Computed values

The etch step HF(g) → F (on 1 Ga) + H (on 1 As) (HF splitting its H-F bond, starting over Ga and As) on bare In0.5Ga0.5As(110) (1.46 nm² cell) was studied in r2SCAN+rVV10 (remark: not checked against measurements; the alloy is an ordered stand-in), where its reactant adsorption energy (negative if bound) equals -0.59 eV, its energy of the product state with respect to the non-interacting reactants equals -0.71 eV and its reaction energy of the same dissociation, from separated reactants to the lowest product found (bonding may differ from the equation) equals -0.93 eV. A C atom (bonded to N and 3 C) of intact adsorbed tBuNH2 on adsorbate-free Mo (110) facet (coverage 0.89 × 10¹⁴ cm⁻²) was studied in RPBE ΔSCF on r2SCAN+rVV10 geometries (remark: not checked against measurements), where its core-level C 1s binding-energy shift (relative to C bonded to N and 3 C in gaseous tBuNH2, after adding the adsorbate-free surface's work function) equals -0.34 eV. An O atom (bonded to 3 In; 3.65 Å from the defect) at an O vacancy (charge +2; the missing O was bonded to 3 In; nearest metals In at 2.0 Å, In at 2.1 Å, In at 2.2 Å, In at 3.4 Å and In at 3.6 Å) in non-crystalline In$_2$O$_3$ was studied in r2SCAN meta-GGA (remark: such values missed their lab check; a learned potential made the glass), where its ¹⁷O QCC (C_Q) equals 4.25 MHz and its asymmetry parameter of the nuclear quadrupole interaction equals 0.48. One impact of a neutral 25 eV Kr atom on bare monoclinic HfO$_2$($\bar{1}$11) slab (normal incidence, aimed 0.1 Å from the highest Hf atom, on a line passing 1.69 Å from O at the top and 0.10 Å from Hf 0.9 Å below the top, slab at 0 K, depth measured below the host's highest atom, negative above it) was studied in r2SCAN molecular dynamics (remark: one trajectory, not a mean), where its depth coordinate of the projectile at time 58.7 fs equals -0.91 angstrom, its depth coordinate of the projectile at time 76.7 fs equals -1.49 angstrom, its depth coordinate of the projectile at time 94.4 fs equals -2.09 angstrom and its depth coordinate of the projectile at time 112.7 fs equals -2.71 angstrom. An O atom (bonded to 3 Al at 1.73 to 2.15 Å; 4.5 Å from the defect's centre; 3.4 Å into the amorphous Al2O3 from the interface) at an O vacancy (charge 0; 2.6 Å into the amorphous Al2O3 from the interface) in a stack of amorphous Al$_2$O$_3$ on the ($\bar{2}$01) surface of β-Ga$_2$O$_3$ was studied in HSE06 ΔSCF (remark: atoms' shifts narrowly missed their lab check; one small model of the interface; the glass has partly ordered), where its XPS binding-energy shift of O 1s from the same atom's defect-free value equals -0.05 eV. Within r2SCAN+rVV10, the reaction O-H* + ZrCp(NMe2)3 → O-Zr(C5H5)(NMe2)2* + HNMe2 (first ligand exchange) on hydroxylated β-Ga2O3(010), with 5.8 terminal OH and 5.8 bridging OH per nm² (1.37 nm² cell) (remark: not checked against measurements) is found to have an adsorption energy before reaction (negative if bound) of -1.28 eV, a reaction energy with both reactants and products at infinite separation of -1.48 eV, an E$_{rxn}$ at the most stable site found (separated products vs. separated reactants) of -2.05 eV, an energy of reaction from isolated reactants to adsorbed products, before any product desorbs of -1.78 eV and an energy of desorption of the gaseous product of 0.31 eV. The reaction OH(surface) + 1/2 Br2(g) → Br(surface) + 1/2 O2(g) + 1/2 H2(g) on GaN(10$\bar{1}$0):OH,H (one OH per top Ga, one H per top N) with 4.1 OH nm⁻² → Br (0.99 nm² surface cell) was studied in rev-vdW-DF2//r2SCAN+rVV10 (remark: not checked against measurements), where its avg. reaction energy, zero to current coverage equals 1.47 eV. An In atom (neighbours O at 2.05, 2.07, 2.25, 2.33, 2.42 and 2.45 Å; nearest metal Ga at 3.09 Å; 3.94 Å from the defect) at an O vacancy (charge +1; the missing O was bonded to 2 In and 1 Ga; nearest metals Ga at 1.8 Å, In at 2.1 Å, In at 2.3 Å, In at 3.2 Å and Ga at 3.3 Å) in In-Ga-O in the amorphous phase (In:Ga at. ratio 2:1) was studied in LAK on r2SCAN geometries (remark: not checked against measurements; a learned potential made the glass; the structure isn't a minimum in HSE06; it may ionize in a larger cell; the isotropic part lacks core polarization; this form is never the stable one in HSE06), where its isotropic ¹¹⁵In HFCC equals 128 MHz, its weakest principal hyperfine coupling to the indium-115 nucleus equals 128 MHz, its principal value of A(¹¹⁵In) with the second-largest magnitude equals 128 MHz and its principal ¹¹⁵In hyperfine coupling constant of greatest magnitude equals 129 MHz. the reaction Ru(CH2CHCH2)2(cod)* → Ru(CH2CHCH2)(CH2CCH2)(cod)* + H* on Ru(0001) precovered with 7.5 O per nm² (1.59 nm² cell, cod: 1,5-cyclooctadiene) was studied in rev-vdW-DF2 (remark: this method missed its lab check on clean surfaces' barriers; any barrier to entering the layer is left out), where its apparent activation barrier, referenced to the gas-phase reactant equals -0.53 eV. Within LAK on r2SCAN geometries, a Zn atom (bonded to 4 O at 1.85 to 2.08 Å) in amorphous Ga-Zn oxide (Ga:Zn = 1:2) (defect-free, quenched sample 3) (remark: such values missed their lab check; a learned potential made the glass; the sign means little, as η is near 1) is found to have a C_Q(⁶⁷Zn) of 26.8 MHz. The (Ge$_\text{Zr}$–La$_\text{Zr}$) defect complex in monoclinic zirconia (P2$_1$/c, No. 14) (charge state -1) was studied in r2SCAN meta-GGA (remark: such values missed their lab check), where its O 1s XPS binding energy shift from the pristine host (initial-state approximation, one atom 0.9 Å away from the defect center) equals -0.30 eV, its O 1s XPS binding energy shift from the pristine host (initial-state approximation, one atom 2.0 Å away from the defect center) equals 0.12 eV, its O 1s XPS binding energy shift from the pristine host (initial-state approximation, one atom 2.3 Å away from the defect center) equals 0.10 eV, its O 1s XPS binding energy shift from the pristine host (initial-state approximation, one atom 2.6 Å away from the defect center) equals -0.29 eV, its O 1s XPS binding energy shift from the pristine host (initial-state approximation, one atom 3.0 Å away from the defect center) equals -0.08 eV and its initial-state ΔE$_B$(O 1s), defective minus perfect crystal, for a single atom 3.2 Å from the defect centre (lower signed value of 2 site types there) equals -0.49 eV. Within r2SCAN on r2SCAN+rVV10 geometries, a Cl atom (in AlCl2; bonded to Al) of reacted AlCl3 (split into AlCl2 (on O and Zn) and Cl (on Zn)) on (0001) face of wurtzite-structure ZnO after hydroxylation, carrying 5.6 OH bridges per nm² (coverage 0.92 × 10¹⁴ cm⁻²) (remark: the slab has an unscreened polarization field; other products may be lower) is found to have a ground-state partial charge on Cl from Bader analysis of -0.82 e, a Bader atomic charge q(Cl) in the core-hole final state, hole charge counted of 0.04 e and a gain in QTAIM electron population of the adsorbate due to the core hole (exaggerates the charge transfer) of 0.16. The band of the Si-O stretch of O bonded to Hf and Si (mixed with the Hf-O stretch of O bonded to Hf and Si; one mode per cell) at the reacting site before the step O-HfCl3* + MeNH2 → O-HfCl2(NHMe)* + HCl (earlier: HfCl4 binds at O-H and loses Cl as HCl) on alpha-cristobalite SiO$_2$ (101) surface carrying 4.9 × 10¹⁴ single silanols/cm² (cell area 1.6 nm²) was studied in r2SCAN+rVV10 (remark: such values missed their lab check in r2SCAN+rVV10), where its vibrational frequency in the harmonic approximation equals 1031 cm^-1 and its harmonic frequency ω of the deuterated analog (D for H) equals 1033 cm^-1. S at the Σ3 (111)[1$\bar{1}$0] symmetric tilt grain boundary in bcc W (solute coverage of 1.44 nm⁻²) was studied in RPBE (remark: the same calculation in r2SCAN missed its lab check), where its segregation energy at the most favorable segregation site, referenced to the lowest-energy bulk W site (negative means segregation is favorable) equals -2.67 eV. gaseous AlHMeCl (name: chlorohydrido(methyl)aluminium) was studied in G0W0@ωB97X-D3(BJ)//ωB97X-D3(BJ) (remark: not checked against measurements), where its binding energy of the occupied level numbered 2 from the HOMO, degenerate sets counted once equals 12.2 eV, its binding energy of the occupied level numbered 3 from the HOMO, degenerate sets counted once equals 12.5 eV, its binding energy of the occupied level numbered 4 from the HOMO, degenerate sets counted once equals 14.4 eV, its binding energy of the occupied level numbered 5 from the HOMO, degenerate sets counted once equals 14.9 eV, its binding energy of the occupied level numbered 6 from the HOMO, degenerate sets counted once equals 22.5 eV and its binding energy of the occupied level numbered 7 from the HOMO, degenerate sets counted once equals 24.8 eV. Within r2SCAN on HSE06 geometries, the (F$_\text{O}$–La$_\text{Zr}$) defect complex in HfZrO$_4$ (HZO) (Pc, No. 7) (polar orthorhombic phase, Hf and Zr in alternate (001) planes, charge -1, spin 1/2, on the O site with 1 Hf and 2 Zr at a mean 2.11 Å, about C1 symmetry, nucleus: Zr with 6 O at 2.11 to 2.42 Å and 1 F at 2.17 Å, with the most spin) (remark: hardly checked against measurements for such a metal; this charge is never the stable one; much of the isotropic part may be the PAW potential's error; the isotropic part is numerically unsure by about 3 MHz; the orbital term is left out, and may be large; the isotropic part lacks core polarization; in a test radical the isotropic part was over 25% off the all-electron value) is found to have an isotropic hyperfine parameter a for zirconium-91 of 72.2 MHz. Within RPBE//rev-vdW-DF2, the reaction Al(CH3)2Cl* → Al(CH3)Cl* + CH3* on Al/Co-terminated CoAl(110) precovered with 6.6 CH3 per nm² (0.91 nm² cell) (remark: the layer rearranges into a higher form than its reference, and a lower one may exist; an adsorbed state may be short-lived; the barrier may be too high, as the path starts above the reactants' lowest state; the saddle has no imaginary mode on a rigid slab; the reactant is unbound in this method, so this means little) is found to have an intrinsic activation energy of the surface step, from the adsorbed reactant of 1.04 eV. Within r2SCAN+rVV10, the etch step (*Ge)SiBr3 → *GeBr + SiBr2(g) (SiBr2 leaving) on slab of Ge(111) whose top-layer atoms are each capped with one H (1.25 nm² surface cell) (remark: its k-points omit Γ, so the gap may be too wide) is found to have a vacuum-referenced highest occupied eigenvalue of the slab prior to the step of -4.95 eV, a lowest unoccupied level of the slab relative to the vacuum level before reaction of -3.46 eV, a highest occupied eigenvalue of the reacted slab, referenced to the vacuum level, with no gas-phase products present of -4.98 eV and an E$_{LUMO}$ − E$_{vac}$ of the slab (after the step, any gaseous product desorbed) of -3.49 eV. Within r2SCAN with HSE06 band edges, the Fe$_\text{Nb}$ defect in ζ-niobium pentoxide (Δμ$_i$ = 0 for all elements, relative to the elemental phases) (remark: not checked against measurements) is found to have a formation energy with the Fermi level at midgap of 6.69 eV and a favored charge state for the Fermi level at the gap center of -2 e. Within r2SCAN on r2SCAN+rVV10 geometries, intact adsorbed GaMe3 on clean (101) face of TiO$_2$ in the anatase structure (coverage 0.86 × 10¹⁴ cm⁻²) is found to have a vacuum-level shift upon adsorption (vs. the adsorbate-free surface) of 0.11 eV. the gas-phase ligand-exchange reaction InF$_3$ + GeH$_4$ → InHF$_2$ + GeH$_3$F was studied in r2SCAN-D4//ωB97X-D3(BJ) (remark: not checked against measurements), where its enthalpy of reaction at 298 K equals -36.5 kJ/mol. Within PBEsol on r2SCAN geometries, In diffusion via vacancies in Mo$_2$C (dimolybdenum carbide) (Pbcn, No. 60) (substituting for Mo, with an Mo vacancy partner, cell setting a < c < b, rich conditions bounded by the elemental phases or by spontaneous vacancy formation, other compounds neglected) (remark: the same calculation in r2SCAN missed its lab check; diffusion in real samples may be far faster) is found to have a diffusion activation energy at the equilibrium vacancy concentration under Mo-rich conditions of 5.50 eV and a diffusion activation energy at the equilibrium vacancy concentration under C-rich conditions of 5.20 eV. SiClI$_2$* dissociation to SiClI* + I* on the Ti$_5$Si$_3$(0001) surface exposing both Si and Ti was studied in optB88-vdW//rev-vdW-DF2 (remark: the same calculation in rev-vdW-DF2 missed its lab check; the program warned about an electronic state), where its intrinsic activation energy of the surface step, from the adsorbed reactant equals 0.56 eV. the gas-phase TS for protolytic formation of SiBr$_3$NHC(CH$_3$)$_3$ from SiBr$_4$ and (CH$_3$)$_3$CNH$_2$ with release of HBr (S = 0 pathway) was studied in ωB97X-D3(BJ), where its forming H–Br bond length equals 2.02 angstrom and its H–Br Mayer bond order (forming bond) equals 0.32. a free-standing (100) film of 8 cation layers cut from rock salt (Fm-3m) AlN (2×2 cell, with 3 H2O taken up on each face per 32 Å² cell) was studied in r2SCAN on r2SCAN+rVV10 geometries (remark: not checked against measurements; it may have no barrier to the lower form; only metastable), where its 0 K formation energy E$_{form}$ relative to wurtzite bulk (P63mc) and H$_2$O(g) equals 170.8 meV per cation. A Cl atom (bonded to In, and to Cu of the surface; one of 3 alike) of intact adsorbed InCl3 on adsorbate-free Cu (111) facet (coverage 1.14 × 10¹⁴ cm⁻²) was studied in r2SCAN ΔSCF on r2SCAN+rVV10 geometries (remark: not checked against measurements; at best metastable, as a reacted form is lower), where its Cl 2p3/2 binding energy shift relative to Cl bonded to In in gas-phase InCl$_3$ (work function of the adsorbate-free surface added) equals -3.24 eV, its Cl 2p3/2 BE shift, initial-state part (adsorbate-free surface WF added, reference: Cl bonded to In in gas-phase InCl$_3$) equals -0.44 eV and its electronic relaxation part of the work-function-corrected chlorine 2p3/2 XPS shift vs. Cl attached to In in InCl$_3$ vapour (Φ of the adsorbate-free surface added) equals -2.80 eV. a Si vacancy plus 2 H atoms near the interface of Si$_3$N$_4$ on an Si(001) substrate (d$_{int}$ = 1.2 Å (in Si, from interface #1)) was studied in HSE06 hybrid DFT (remark: one site in one model; the defect moves or rebonds away from this site; includes a wider rearrangement of the stack; not checked against measurements), where its E$_b$ relative to 2 free H atoms (positive if bound), at fixed charge q = +2 equals 6.40 eV and its E$_b$ relative to 2 free H atoms (positive if bound), at fixed charge q = +1 equals 6.79 eV. One Ne atom in glassy Zr$_2$Al$_2$O$_7$ (at the minimum-energy site of one simulation cell, centre 2.14 Å from the closest atom of the guest-free glass, closest contact Ne···O = 2.36 Å) was studied in rev-vdW-DF2 on r2SCAN+rVV10 geometries (remark: not checked against measurements; a learned potential made the glass), where its energy of solution from the gas phase (negative if energetically favourable) equals 1.15 eV. Within DD-RSH-CAM, the Cu$_\text{Al}$ defect in rhombohedral lanthanum aluminate (remark: this charge state isn't settled) is found to have a nearest-neighbour Cu–O distance, charge state -1 of 1.98 angstrom, a Δr(Cu) from the lattice site, q = -1 of 0.00 angstrom, a nearest-neighbour Cu–O distance, charge state -2 of 2.10 angstrom and a Δr(Cu) from the lattice site, q = -2 of 0.00 angstrom. Within RPBE ΔSCF on r2SCAN+rVV10 geometries, a Ti atom (in C6H18N3Ti; bonded to 3 N, and to 2 Co of the surface) of the adsorbed product of the step Ti(NMe2)4 → Ti(NMe2)3* + NMe2* on adsorbate-free Co (0001) facet (coverage 1.19 × 10¹⁴ cm⁻²) (remark: not checked against measurements; the product may have lower forms; less sure for a transition metal in a compound) is found to have a core-level Ti 2p3/2 binding-energy shift (relative to Ti bonded to 4 N in gaseous Ti(NMe2)4, after adding the adsorbate-free surface's work function) of -0.88 eV. the reaction MoO2Cl2* → MoOCl2* + O* on Si-terminated tetragonal MoSi2(112) precovered with 4.8 Cl per nm² (1.24 nm² cell) was studied in harmonic transition-state theory on rev-vdW-DF2 (remark: this method missed its lab check on clean surfaces' barriers; the saddle has no imaginary mode on a rigid slab; the surface itself rearranges; the layer rearranges into a higher form than its reference, and a lower one may exist; may be too fast, as any rise to the separated fragments isn't counted), where its log10 of the reactive sticking probability at 300 °C, assuming no blocking by the layer equals 0.0. Within HSE06 hybrid DFT, polar o-Hf$_{0.25}$Zr$_{0.75}$O$_2$ with 12.5% of the cations replaced by Sc and 3.12% of the O sites left vacant as compensation (stress-free, Zr$_{21}$Hf$_7$Sc$_4$O$_{62}$ SQS supercell, one configuration) (remark: not checked against measurements; the polar phase is strongly distorted) is found to have a calculated energy gap (counting any defect levels) of 5.3 eV.